Calculated properties

compound	case	method	mean coordination bond length ⟨Mn–N(ring)⟩ [Å]	Mn–O(H) bond length (avg.) [Å]	average Mn–O distance to the coordinated water molecules [Å]	number of hydrogen bonds accepted from the solute by outer-shell water molecules	number of H-bonds accepted by the solute from the outer waters
aqueous [Mn(CH2N5)(OH)(H2O)4]	octahedral, sextet, ligand bound by 1 ring N; ligand, in any protonation state: 5-aminotetrazolate	B3LYP-D4/C-PCM with 12 explicit outer waters	2.245	2.099	2.281	7	8